When a Te-site vacancy in Ca5BaTe6 in C2/m (crystallographic position 8j, x/a = 0.24, y/b = 0.33, z/c = 0.74) is calculated with r2SCAN+rVV10 with HSE06 band edges (remark: further charges may be stable), the unpaired-spin count for q = +2 is 0.00, the unpaired-spin count for q = +1 is 1 and the unpaired-spin count for q = 0 is 0.00.

We ran r2SCAN with HSE06 band edges on a Ta interstitial in Ge-I and found that its unpaired-spin count for q = +1 is 0.00 and its unpaired-spin count for q = 0 is 1.